Simulation summary

r2SCAN run on RbPtCrF6 in F-43m finished: calculated energy gap = 1.80 eV
r2SCAN run on Rb4RhO4 in I4/m finished: calculated energy gap = 1.35 eV
r2SCAN run on TlMnSe2 in P-3m1 finished: calculated energy gap = 0.00 eV
DD-r²SCANH run on aluminium cyclohexaphosphate (aluminum metaphosphate) finished: calculated energy gap = 11.03 eV
HSE06 with spin-orbit coupling run on CsAuS in Cmcm finished: calculated energy gap = 2.58 eV
HSE06 run on PrSeS in P2_1/c (remark: 4f levels left out) finished: calculated energy gap = 1.40 eV
r²SCAN+rVV10 run on hafnium trisulfide (HfS3) in P6_3/mmc finished: calculated energy gap = 0.00 eV [experiment: HfS3 (ZrSe3 type, P21/m): optical gap = 2.8 eV (optical absorption)]
HSE06 run on LaScS4 in P2_1 finished: calculated energy gap = 0.84 eV
HSE06 run on Y3Bi5Se12 in Pm finished: calculated energy gap = 1.42 eV
HSEsol run on Cs2PbCl4 in I4/mmm finished: calculated energy gap = 3.17 eV
HSE06 run on CsBaF3 in R-3 finished: calculated energy gap = 7.58 eV
r2SCAN run on Cs3Au(CN)2 in P-3m1 finished: calculated energy gap = 3.46 eV